DFT results

Task: estimate the r²SCAN+U result for the (100) surface plane of inverse trirutile Cr2WO6 (outermost layer 3 O, subsurface Cr2W).
Answer: filled surface states above valence top 0.63 eV and tensile surface stress averaged over directions 0.5 N/m

Q: What does r²SCAN give for the (10-10) surface plane of hexagonal Bi2Si3O9 (P63/m) (outermost layer 2 O, subsurface Bi2O2, Si, O, Si, O and 2 O)?
A: The filled surface states above valence top is 1.08 eV, the empty surface states below conduction bottom is 0.44 eV and the tensile surface stress averaged over directions is 1.4 N/m.

Q: What does r²SCAN give for the (10-11) surface plane of 2H-silver gallate (outermost layer half a plane of Ga, subsurface O)?
A: The filled surface states above valence top is 0.11 eV and the tensile surface stress averaged over directions is 0.1 N/m.

Task: estimate the r²SCAN result for the (100) surface plane of tetragonal aluminum orthoarsenate (I-4) (outermost layer O, subsurface O and AlAs).
Answer: filled surface states above valence top 1.72 eV and tensile surface stress averaged over directions 1.9 N/m

Task: estimate the r²SCAN result for the (01-12) surface of ScInF6 (R-3) (ending in half a plane of F over 2 F and ScIn).
Answer: filled surface states above valence top 1.09 eV, empty surface states below conduction bottom 0.54 eV and tensile surface stress averaged over directions 0.3 N/m

Task: estimate the r²SCAN+U result for the (010) surface plane of orthorhombic YMnAlO5 (Pbam) (outermost layer half a plane of Y, subsurface half a plane of O, half a plane of O, half a plane of Y and Al).
Answer: filled surface states above valence top 0.81 eV, empty surface states below conduction bottom 0.68 eV and tensile surface stress averaged over directions -0.1 N/m

Q: What does r²SCAN+U give for the (101) surface plane of tetragonal BaCrF4 (I4/mcm) (outermost layer half a plane of Cr, subsurface F)?
A: The filled surface states above valence top is 0.25 eV and the tensile surface stress averaged over directions is -0.3 N/m.

Task: estimate the r²SCAN result for the (10-14) surface of GaF3 (R-3c) (ending in F over GaF).
Answer: filled surface states above valence top 1.68 eV and tensile surface stress averaged over directions -0.2 N/m